Calculated properties

At the ωB97X-D3(BJ) level, the transition state of the gas-phase protolysis TaCp(CO)4 + HCOOH → Ta(HCOO)(CO)4 + CpH (on the S = 0 spin surface) shows a Ta···C separation in the bond undergoing cleavage of 2.49 Å, a Mayer bond order (MBO) of the Ta–C bond being broken of 0.99, a H···O separation in the bond undergoing cleavage of 1.27 Å, a Mayer bond order (MBO) of the H–O bond being broken of 0.42, a length of the developing tantalum–oxygen bond of 2.23 Å and a Mayer bond order (MBO) of the Ta–O bond being formed of 0.39.